Relaxed structures from a DFT study of B on Si's site next to Ti on Hf's site in HfSiO4 (I41/amd)

They can include metastable forms and reference structures, such as a clean host or a free molecule. Learned potentials proposed many of the starting structures, and made any amorphous part.

A periodic cell (BHf29O120Si29Ti, charge -3, net moment 2 μB), relaxed in DD-r2SCAN (26.9% exact exchange):
180
Lattice="9.8282 3.2761 8.9057 3.2761 -9.8282 -8.9057 -3.2761 9.8282 -8.9057" pbc="T T T"
O -0.016 1.188 -15.917
O 1.204 -3.285 -14.424
O 1.191 -0.025 -13.76
Hf 3.271 0.053 -13.38
Si 0.022 3.271 -13.376
O 3.277 -2.059 -12.954
O 3.253 2.01 -12.814
O 0.013 2.066 -12.281
O 0.017 4.477 -12.287
Si 3.276 -3.257 -11.879
Si 3.276 3.278 -11.856
O -2.063 6.536 -11.454
O 2.047 -0.038 -11.429
O 4.487 -0.013 -11.445
O 4.483 -3.267 -10.812
O 2.065 -3.248 -10.815
O 2.068 3.275 -10.767
O 4.477 3.277 -10.774
Hf 6.562 3.275 -10.522
Si 3.264 -6.549 -10.385
Si 3.272 -0.006 -10.39
Hf 0.011 3.269 -10.391
O 6.555 -1.193 -9.971
O -0.032 1.198 -9.954
O 6.546 1.222 -10.003
O 0.004 5.342 -9.973
O 3.214 -7.776 -9.35
O 3.2 -5.319 -9.356
O 3.278 -1.209 -9.312
O 3.262 1.201 -9.317
O 3.275 5.352 -9.322
Hf 3.278 -3.283 -8.907
Si 6.542 0.021 -8.92
Hf 3.291 3.276 -8.907
Si 0.001 6.549 -8.905
O 1.204 -3.262 -8.491
O 5.346 -3.274 -8.5
O 1.209 3.271 -8.474
O 5.334 3.276 -8.477
O 7.764 3.26 -8.496
O 5.218 -6.54 -8.073
O 5.333 0.033 -7.85
O 7.755 0.035 -7.853
O 1.187 -0.008 -7.843
O -1.21 6.534 -7.841
O 1.211 6.54 -7.841
Hf 3.343 -6.555 -7.4
Si 6.55 -3.272 -7.414
Hf 3.248 0.003 -7.42
Si -0.001 3.275 -7.414
Si 6.555 3.271 -7.439
Hf 3.285 6.554 -7.428
O 3.258 -4.467 -7.017
O 3.276 -2.061 -6.998
O 3.267 2.071 -6.994
O 9.833 2.057 -6.997
O 3.274 4.488 -6.997
O 6.545 -2.02 -6.394
O 6.554 2.072 -6.352
O 6.555 4.475 -6.356
O -0.006 8.579 -6.387
O 6.548 -4.425 -6.322
O -0.003 2.073 -6.341
O 0.006 4.485 -6.348
Si 3.274 -3.275 -5.937
Hf 6.543 0.001 -5.942
Si 3.275 3.281 -5.93
Si 9.827 3.269 -5.934
Hf 6.57 6.542 -5.949
Hf 0.002 6.559 -5.931
Ti 6.726 -6.55 -5.791
O 4.444 -6.557 -5.572
O 2.055 0.002 -5.523
O 4.472 0.007 -5.52
O 8.619 -0.004 -5.522
O 8.584 6.548 -5.476
O 2.074 6.557 -5.519
O 4.488 6.558 -5.527
O 2.065 -3.285 -4.87
O 4.47 -3.257 -4.86
O 8.632 -3.264 -4.869
O 2.071 3.289 -4.86
O 4.486 3.279 -4.867
O 8.616 3.272 -4.867
O 2.077 9.816 -4.866
Hf 6.553 -3.326 -4.479
Si 3.259 0.004 -4.454
Si 3.284 6.576 -4.451
Si 9.824 -0.021 -4.449
Hf 0.005 3.276 -4.442
Hf 6.553 3.273 -4.446
O 6.549 -1.217 -4.053
O 0.043 1.215 -4.015
O 6.552 1.2 -4.033
O 6.541 5.342 -4.033
O 0.003 5.352 -4.03
O 6.544 7.763 -4.036
O 6.534 -5.284 -3.91
O 9.881 -5.411 -3.449
O 3.265 -1.203 -3.384
O 9.836 -1.231 -3.387
O 3.274 1.215 -3.388
O 9.813 1.191 -3.382
O 3.282 5.36 -3.39
O 3.287 7.783 -3.388
Hf 9.832 -3.369 -3.005
Hf 3.287 -3.279 -2.968
Si 0.022 -0.003 -2.964
Si 6.552 -0.021 -2.977
Hf 9.824 3.269 -2.957
Si 6.556 6.554 -2.972
Hf 3.27 9.918 -3.001
Hf 3.292 3.288 -2.941
O 11.906 -3.284 -2.579
O 5.362 3.274 -2.558
O 7.758 3.274 -2.551
O 5.349 9.84 -2.557
O 7.776 -3.261 -2.542
O 5.337 -3.239 -2.533
O 1.215 3.29 -2.53
O 1.227 0.006 -1.894
O 5.345 -0.019 -1.909
O 7.761 -0.024 -1.91
O 5.349 6.565 -1.906
O 7.766 6.561 -1.909
Si 6.561 -3.268 -1.489
Hf 3.282 0.018 -1.472
Hf 9.826 -0.026 -1.489
Si 6.556 3.273 -1.459
Hf 3.282 6.568 -1.485
Si 6.553 9.826 -1.485
O 9.844 -4.498 -1.093
O 3.268 -2.069 -1.062
O 9.853 -2.081 -1.065
O 3.337 2.08 -1.08
O 9.785 2.058 -1.051
O 3.338 4.494 -1.083
O 6.56 -2.067 -0.409
O 6.561 2.042 -0.436
O 6.563 4.504 -0.435
O 6.545 8.619 -0.418
O 6.567 11.032 -0.417
Hf 13.096 -6.541 -0.001
Si 9.852 -3.295 -0.01
Hf 6.548 0.018 0
Si 3.297 3.289 0.024
Si 9.784 3.264 0.025
Hf 6.548 6.529 -0.001
O 2.072 0.008 0.413
O 4.482 -0.011 0.416
O 8.621 -0.022 0.415
O 4.482 6.569 0.411
O 8.624 6.564 0.42
O 8.628 -3.296 1.049
O 11.041 -3.297 1.077
O 4.513 3.282 1.062
O 8.59 3.272 1.114
Si 3.274 0.004 1.498
Si 9.827 -0.003 1.483
Hf 6.547 9.827 1.479
Hf 6.496 3.275 1.678
O 6.55 -1.22 1.909
O 6.571 1.179 1.892
O 6.571 5.372 1.889
O 6.546 7.772 1.904
O 9.832 -1.214 2.545
O 3.274 1.155 2.59
O 9.823 1.198 2.558
Si 6.555 -0.007 2.972
Hf 9.752 3.275 3.005
Si 6.556 6.559 2.967
O 5.558 3.277 3.505
O 7.79 3.273 3.53
O 7.771 -0.01 4.027
O 7.773 6.563 4.021
Hf 9.829 -0.002 4.454
B 6.619 3.274 4.459
O 9.877 2.057 4.887
O 6.6 2.132 5.456
O 8.654 3.254 7.01

A periodic cell (BHf29O120Si29Ti, charge -1), relaxed in r2SCAN:
180
Lattice="9.8719 3.2906 8.956 3.2906 -9.8719 -8.956 -3.2906 9.8719 -8.956" pbc="T T T"
O 0.014 1.203 -15.997
O 1.209 -3.31 -14.51
O 1.213 -0.014 -13.845
Hf 3.282 0.001 -13.428
Si 0.026 3.281 -13.434
O 3.285 -2.076 -13.012
O 3.292 2.076 -13.009
O 0.011 2.067 -12.351
O 0.014 4.501 -12.362
Si 3.29 -3.291 -11.936
Si 3.286 3.292 -11.937
O 2.053 -0.004 -11.511
O 4.488 0.013 -11.522
O -2.08 6.572 -11.523
O 2.075 -3.294 -10.86
O 4.505 -3.287 -10.86
O 2.067 3.29 -10.865
O 4.488 3.292 -10.856
Hf 6.581 3.291 -10.56
Si 3.308 -6.586 -10.443
Si 3.272 0.004 -10.443
Hf -0.005 3.281 -10.44
O 6.571 1.229 -10.064
O 6.566 -1.201 -10.034
O -0.072 1.203 -10
O 0.002 5.366 -10.031
O 3.321 -7.798 -9.363
O 3.31 -5.37 -9.365
O 3.27 -1.211 -9.365
O 3.258 1.216 -9.363
O 3.288 5.377 -9.372
Hf 3.29 -3.291 -8.952
Si 6.56 0.019 -8.969
Hf 3.298 3.302 -8.952
Hf 9.863 3.279 -8.952
Si -0.001 6.581 -8.955
O 1.214 -3.292 -8.536
O 5.366 -3.289 -8.536
O 1.211 3.287 -8.535
O 5.359 3.293 -8.543
O 7.803 3.288 -8.543
O 5.444 -6.575 -7.863
O 1.136 -0.006 -7.863
O 5.342 0.022 -7.89
O 7.777 0.016 -7.89
O -1.216 6.574 -7.877
O 1.215 6.588 -7.877
Hf 3.338 -6.59 -7.461
Si 6.583 -3.289 -7.463
Hf 3.241 0.009 -7.461
Si -0.003 3.288 -7.457
Si 6.581 3.291 -7.482
Hf 3.3 6.61 -7.466
O 3.3 -4.507 -7.044
O 3.28 -2.074 -7.044
O 3.276 2.087 -7.041
O 9.873 2.059 -7.044
O 3.288 4.522 -7.044
O 6.596 -4.499 -6.379
O 6.573 -2.07 -6.392
O -0.012 2.077 -6.375
O 6.576 2.079 -6.393
O 0.005 4.506 -6.383
O 6.586 4.502 -6.393
O -0.007 8.657 -6.383
Si 3.29 -3.291 -5.969
Hf 6.563 0.008 -5.98
Si 3.286 3.306 -5.968
Si 9.875 3.275 -5.968
Hf -0.001 6.581 -5.969
Hf 6.599 6.573 -5.98
Hf 6.659 -6.58 -5.94
O 4.536 -6.59 -5.554
O 2.044 0.008 -5.554
O 4.478 0.008 -5.559
O 8.651 -0.019 -5.558
O 2.08 6.6 -5.554
O 4.51 6.6 -5.558
O 8.683 6.573 -5.559
O 2.075 -3.293 -4.894
O 4.505 -3.288 -4.894
O 8.657 -3.309 -4.901
O 2.076 3.304 -4.888
O 4.503 3.302 -4.895
O 8.658 3.279 -4.895
O 2.068 9.89 -4.899
Hf 6.585 -3.288 -4.479
Si 3.264 0.009 -4.478
Si 9.866 -0.029 -4.475
Hf 0.007 3.289 -4.472
Hf 6.581 3.291 -4.473
Si 3.296 6.61 -4.475
O 6.585 -5.365 -4.056
O 6.57 -1.217 -4.073
O -0.002 1.215 -4.053
O 6.573 1.208 -4.068
O 0.004 5.367 -4.056
O 6.588 5.373 -4.068
O 6.591 7.798 -4.073
O 9.873 -5.441 -3.487
O 3.275 -1.211 -3.406
O 9.874 -1.248 -3.406
O 3.279 1.223 -3.395
O 9.869 1.192 -3.397
O 3.292 5.389 -3.397
O 3.287 7.829 -3.406
Hf 9.878 -3.372 -3.02
Hf 3.29 -3.291 -2.984
Si 0.003 -0.002 -2.981
Si 6.575 -0.007 -2.99
Hf 3.315 3.305 -2.968
Hf 9.846 3.276 -2.968
Si 6.586 6.588 -2.99
Hf 3.283 9.954 -3.02
O 5.369 -3.282 -2.567
O 7.799 -3.294 -2.574
O 11.964 -3.304 -2.566
O 1.236 3.294 -2.555
O 5.376 3.294 -2.582
O 7.786 3.287 -2.582
O 5.362 9.875 -2.574
O 1.222 0 -1.909
O 5.357 -0.022 -1.921
O 7.796 -0.027 -1.925
O 5.365 6.608 -1.925
O 7.804 6.603 -1.921
Si 6.587 -3.278 -1.491
Hf 3.295 0.01 -1.484
Hf 9.862 -0.025 -1.493
Si 6.581 3.291 -1.47
Hf 3.299 6.606 -1.493
Si 6.574 9.859 -1.491
O 9.881 -4.52 -1.108
O 3.287 -2.075 -1.075
O 9.886 -2.09 -1.078
O 3.361 2.087 -1.044
O 9.802 2.068 -1.047
O 3.359 4.513 -1.047
O 6.58 2.034 -0.476
O 6.581 4.547 -0.476
O 6.589 -2.066 -0.412
O 6.572 8.647 -0.412
O 6.582 11.076 -0.416
Si 9.892 -3.31 -0.013
Hf 6.581 0.051 -0.007
Si 3.4 3.301 0.044
Si 9.761 3.28 0.044
Hf 6.581 6.53 -0.007
O 2.078 0.003 0.421
O 4.507 -0.003 0.424
O 8.655 -0.011 0.418
O 4.506 6.592 0.418
O 8.655 6.584 0.424
O 8.674 -3.307 1.066
O 11.11 -3.313 1.066
O 4.607 3.296 1.162
O 8.554 3.285 1.162
Si 3.292 0.003 1.499
Si 9.868 -0.002 1.493
Hf 6.571 9.843 1.49
Ti 6.581 3.291 1.834
O 6.58 -1.172 1.911
O 6.578 1.28 1.923
O 6.583 5.302 1.923
O 6.581 7.753 1.911
O 9.879 -1.221 2.564
O 3.301 1.213 2.581
O 9.856 1.208 2.577
Si 6.576 0.046 2.984
Hf 9.793 3.289 3.016
Si 6.585 6.535 2.984
O 5.467 3.291 3.496
O 7.695 3.29 3.496
O 7.795 0.019 4.055
O 7.803 6.563 4.057
Hf 9.867 -0.003 4.478
B 6.581 3.291 4.522
O 9.867 2.074 4.9
O 6.579 2.15 5.469
O 8.673 3.289 7.056

A periodic cell (BHf29O120Si29Ti, charge -2, net moment 1 μB), relaxed in r2SCAN:
180
Lattice="9.8719 3.2906 8.956 3.2906 -9.8719 -8.956 -3.2906 9.8719 -8.956" pbc="T T T"
O -0.006 1.231 -16.036
O 1.215 -3.274 -14.516
O 1.205 0.025 -13.865
Si -0.001 3.286 -13.456
Hf 3.284 0 -13.439
O 3.293 -2.062 -13.015
O 3.291 2.069 -13.012
O -0.005 2.077 -12.362
O 0.001 4.496 -12.363
Si 3.299 -3.281 -11.942
Si 3.288 3.284 -11.936
O 2.071 -0.005 -11.527
O 4.502 -0.005 -11.522
O -2.066 6.583 -11.527
O 2.085 -3.273 -10.871
O 4.519 -3.279 -10.873
O 2.071 3.283 -10.86
O 4.495 3.275 -10.856
B 3.285 -6.582 -10.451
Hf 6.579 3.333 -10.472
Si 3.286 -0.021 -10.445
Hf -0.001 3.286 -10.444
O 6.586 -1.207 -10.028
O -0.006 1.208 -10.033
O 6.58 1.225 -10.037
O 0.004 5.364 -10.033
O 3.299 -7.728 -9.456
O 3.3 -5.435 -9.456
O 3.294 -1.238 -9.374
O 3.283 1.198 -9.369
O 3.294 5.362 -9.363
Hf 3.284 -9.781 -8.995
Hf 3.294 -3.384 -8.995
Si 6.583 0.015 -8.959
Si 0.007 6.581 -8.959
Hf 3.281 3.282 -8.942
O 1.222 -3.305 -8.546
O 5.378 -3.3 -8.544
O 1.207 3.286 -8.53
O 5.351 3.288 -8.528
O 7.79 3.308 -8.543
O 5.388 -6.583 -7.873
O 1.212 -0.014 -7.888
O 5.367 0.008 -7.882
O 7.797 0.009 -7.882
O -1.211 6.589 -7.888
O 1.22 6.584 -7.882
Hf 3.29 -6.582 -7.602
Si 6.585 -3.288 -7.456
Hf 3.288 -0.027 -7.469
Si 6.576 3.294 -7.467
Hf 3.297 6.575 -7.462
Si -0.003 3.288 -7.433
O 3.304 -4.522 -7.078
O 3.306 -2.091 -7.047
O 3.258 2.067 -7.031
O 9.864 2.092 -7.049
O 3.258 4.497 -7.026
O 6.59 -4.507 -6.387
O 6.576 -2.067 -6.392
O -0.01 2.058 -6.389
O 6.58 2.078 -6.39
O -0.008 4.518 -6.388
O 6.566 4.505 -6.385
O -0.006 8.657 -6.39
Hf 6.571 -6.575 -5.968
Si 3.313 -3.313 -5.984
Hf -0.002 0.015 -5.972
Hf 6.585 -0.001 -5.971
Si 9.858 3.312 -5.987
Hf 0 6.562 -5.97
Hf 6.595 6.582 -5.981
Si 3.251 3.28 -5.944
O 4.512 -6.589 -5.558
O 2.078 -0.018 -5.557
O 4.506 0.005 -5.554
O 8.659 0 -5.557
O 2.081 6.593 -5.551
O 8.647 6.581 -5.558
O 4.509 6.577 -5.55
O 2.09 -3.315 -4.91
O 4.521 -3.313 -4.898
O 8.649 -3.281 -4.913
O 4.483 3.284 -4.892
O 8.644 3.315 -4.906
O 2.076 9.87 -4.895
O 2.046 3.285 -4.848
Si 3.291 -0.003 -4.478
Si 9.876 -0.012 -4.473
Hf 6.548 3.297 -4.474
Si 3.294 6.582 -4.473
Hf 6.64 -3.293 -4.448
Hf -0.042 3.29 -4.29
O 6.574 -5.377 -4.057
O 6.573 -1.205 -4.064
O 0.013 1.186 -4.068
O 6.578 1.221 -4.06
O 0.016 5.393 -4.067
O 6.574 5.371 -4.054
O 6.582 7.8 -4.057
O 9.887 -5.373 -3.382
O 3.298 -1.223 -3.409
O 9.89 -1.199 -3.387
O 3.28 1.207 -3.395
O 9.865 1.23 -3.423
O 3.285 5.371 -3.392
O 3.301 7.801 -3.4
Hf 3.312 -3.303 -2.997
Si 0.003 -0.011 -2.986
Si 6.58 0.004 -2.985
Hf 9.858 3.289 -2.993
Si 6.581 6.587 -2.98
Hf 3.293 9.884 -2.981
Ti 9.949 -3.287 -2.933
Hf 3.194 3.29 -2.945
O 5.371 -3.295 -2.553
O 7.806 -3.293 -2.576
O 5.34 3.297 -2.565
O 7.777 3.298 -2.568
O 5.374 9.876 -2.566
O 12.056 -3.29 -2.462
O 1.169 3.29 -2.451
O 1.223 -0.011 -1.919
O 5.364 -0.001 -1.91
O 7.789 0.013 -1.907
O 5.37 6.593 -1.901
O 7.796 6.586 -1.904
Si 6.613 -3.296 -1.497
Hf 3.29 -0.002 -1.492
Hf 9.878 -0.037 -1.522
Si 6.557 3.299 -1.492
Hf 3.297 6.585 -1.486
Si 6.591 9.893 -1.489
O 9.862 -4.511 -1.066
O 3.298 -2.077 -1.079
O 9.864 -2.067 -1.069
O 3.307 2.07 -1.063
O 9.866 2.067 -1.088
O 3.308 4.513 -1.061
O 6.587 -2.08 -0.412
O 6.57 2.082 -0.416
O 6.576 4.514 -0.41
O 6.588 8.672 -0.412
O 6.59 11.11 -0.419
Si 9.869 -3.288 -0.018
Hf 6.588 0 -0.001
Si 3.3 3.291 0.004
Si 9.868 3.275 -0.007
Hf 6.594 6.594 0.026
O 2.077 0.011 0.41
O 4.508 -0.008 0.419
O 8.656 0.002 0.418
O 4.516 6.593 0.43
O 8.665 6.582 0.42
O 8.654 -3.291 1.073
O 11.068 -3.289 1.077
O 4.517 3.294 1.078
O 8.653 3.279 1.069
Si 3.288 -0.001 1.49
Si 9.879 0 1.483
Hf 6.583 3.303 1.505
Hf 6.587 9.896 1.493
O 6.584 -1.215 1.912
O 6.581 1.216 1.91
O 6.615 5.381 1.931
O 6.615 7.803 1.928
O 9.87 -1.213 2.566
O 3.298 1.214 2.567
O 9.881 1.213 2.563
Si 6.583 0.002 2.987
Si 6.607 6.594 3.031
O 5.369 3.3 3.404
O 7.795 3.283 3.401
O 7.8 0 4.061
O 7.804 6.587 4.124
Hf 9.883 -0.001 4.471
Si 6.583 3.312 4.488
O 9.876 2.061 4.896
O 6.576 2.07 5.541
O 8.662 3.272 7.043

A periodic cell (BHf29O120Si29Ti, charge -3, net moment 2 μB), relaxed in r2SCAN:
180
Lattice="9.8719 3.2906 8.956 3.2906 -9.8719 -8.956 -3.2906 9.8719 -8.956" pbc="T T T"
O -0.017 1.196 -16.009
O 1.212 -3.298 -14.507
O 1.199 -0.022 -13.836
Hf 3.287 0.053 -13.456
Si 0.028 3.285 -13.454
O 3.293 -2.066 -13.028
O 3.265 2.023 -12.904
O 0.016 2.074 -12.35
O 0.02 4.498 -12.355
Si 3.291 -3.271 -11.947
Si 3.29 3.292 -11.926
O 2.053 -0.036 -11.496
O 4.508 -0.008 -11.514
O -2.07 6.565 -11.52
O 2.072 -3.261 -10.875
O 4.505 -3.282 -10.87
O 2.076 3.29 -10.83
O 4.499 3.291 -10.839
Hf 6.591 3.289 -10.578
Hf 0.01 3.283 -10.45
Si 3.278 -6.578 -10.444
Si 3.287 -0.006 -10.449
O 6.575 1.228 -10.061
O 6.582 -1.202 -10.029
O -0.034 1.206 -10.012
O 0.004 5.364 -10.031
O 3.228 -7.813 -9.402
O 3.213 -5.34 -9.407
O 3.294 -1.216 -9.364
O 3.277 1.21 -9.369
O 3.289 5.372 -9.374
Hf 3.292 -3.298 -8.958
Si 6.571 0.02 -8.97
Hf 3.305 3.291 -8.958
Si 0.001 6.579 -8.955
O 1.211 -3.276 -8.541
O 5.368 -3.295 -8.548
O 1.216 3.286 -8.526
O 5.355 3.29 -8.528
O 7.8 3.273 -8.546
O 5.238 -6.569 -8.111
O 1.194 -0.008 -7.886
O 5.355 0.032 -7.892
O 7.791 0.033 -7.895
O -1.217 6.565 -7.883
O 1.219 6.571 -7.884
Si 6.58 -3.294 -7.455
Hf 3.261 0.003 -7.461
Si -0.001 3.291 -7.456
Si 6.583 3.285 -7.481
Hf 3.3 6.583 -7.469
Hf 3.357 -6.584 -7.442
O 3.272 -4.489 -7.059
O 3.29 -2.069 -7.04
O 3.281 2.078 -7.036
O 9.877 2.065 -7.039
O 3.289 4.51 -7.039
O 6.583 -4.459 -6.356
O 6.573 -2.034 -6.427
O -0.003 2.081 -6.376
O 6.582 2.078 -6.386
O 0.007 4.508 -6.383
O 6.584 4.496 -6.39
O -0.007 8.622 -6.419
Si 3.289 -3.29 -5.971
Hf 6.571 -0.002 -5.976
Si 3.289 3.295 -5.963
Si 9.87 3.284 -5.968
Hf 0.002 6.591 -5.965
Hf 6.601 6.57 -5.983
Ti 6.764 -6.579 -5.814
O 4.476 -6.586 -5.606
O 2.061 0.003 -5.556
O 4.493 0.007 -5.553
O 8.655 -0.005 -5.556
O 2.083 6.586 -5.552
O 4.512 6.586 -5.56
O 8.625 6.577 -5.511
O 2.073 -3.3 -4.896
O 4.493 -3.274 -4.886
O 8.67 -3.281 -4.894
O 2.078 3.303 -4.885
O 4.507 3.293 -4.893
O 8.652 3.286 -4.893
O 2.086 9.861 -4.891
Hf 6.584 -3.34 -4.505
Si 3.273 0.004 -4.479
Si 9.868 -0.021 -4.473
Hf 0.005 3.292 -4.468
Hf 6.582 3.286 -4.472
Si 3.3 6.605 -4.476
O 6.579 -1.225 -4.078
O 6.58 1.207 -4.058
O 0.004 5.374 -4.054
O 6.572 5.363 -4.058
O 6.575 7.799 -4.062
O 0.042 1.223 -4.039
O 6.56 -5.312 -3.95
O 9.923 -5.435 -3.468
O 3.279 -1.211 -3.402
O 9.88 -1.238 -3.404
O 3.288 1.222 -3.404
O 9.857 1.199 -3.399
O 3.297 5.382 -3.407
O 3.302 7.82 -3.404
Hf 9.877 -3.386 -3.022
Hf 3.302 -3.294 -2.985
Si 0.022 -0.003 -2.981
Si 6.581 -0.022 -2.994
Hf 3.306 3.302 -2.957
Hf 9.867 3.284 -2.973
Si 6.586 6.584 -2.989
Hf 3.285 9.963 -3.017
O 7.812 -3.281 -2.559
O 11.957 -3.298 -2.596
O 5.383 3.289 -2.575
O 7.794 3.289 -2.567
O 5.371 9.883 -2.573
O 5.359 -3.256 -2.549
O 1.223 3.305 -2.546
O 1.234 0.006 -1.902
O 5.367 -0.021 -1.919
O 7.797 -0.024 -1.919
O 5.372 6.594 -1.915
O 7.803 6.59 -1.919
Si 6.59 -3.283 -1.497
Hf 3.297 0.018 -1.48
Hf 9.87 -0.025 -1.498
Si 6.584 3.288 -1.468
Hf 3.297 6.596 -1.493
Si 6.582 9.869 -1.493
O 9.888 -4.52 -1.101
O 3.283 -2.075 -1.07
O 9.895 -2.087 -1.073
O 3.352 2.087 -1.084
O 9.827 2.066 -1.059
O 3.352 4.515 -1.088
O 6.59 -2.075 -0.41
O 6.586 2.049 -0.436
O 6.588 4.526 -0.436
O 6.574 8.655 -0.419
O 6.595 11.084 -0.417
Hf 13.155 -6.57 -0.001
Si 9.895 -3.309 -0.01
Hf 6.577 0.018 0
Si 3.309 3.303 0.027
Si 9.825 3.279 0.026
Hf 6.578 6.558 -0.002
O 2.08 0.013 0.416
O 4.504 -0.008 0.417
O 8.657 -0.021 0.416
O 4.504 6.595 0.412
O 8.66 6.594 0.42
O 8.664 -3.312 1.057
O 11.092 -3.312 1.085
O 4.527 3.296 1.082
O 8.624 3.287 1.123
Si 3.29 0.011 1.508
Si 9.871 -0.002 1.492
Hf 6.576 9.871 1.488
Hf 6.521 3.29 1.689
O 6.58 -1.228 1.918
O 6.6 1.186 1.902
O 6.6 5.393 1.899
O 6.576 7.809 1.913
O 9.876 -1.221 2.561
O 3.293 1.174 2.607
O 9.867 1.205 2.575
Si 6.585 -0.007 2.988
Hf 9.792 3.29 3.022
Si 6.586 6.588 2.984
O 5.576 3.291 3.526
O 7.823 3.288 3.55
O 7.811 6.591 4.045
O 7.808 -0.008 4.052
Hf 9.873 -0.002 4.479
B 6.646 3.289 4.486
O 9.92 2.064 4.913
O 6.627 2.141 5.488
O 8.689 3.268 7.051
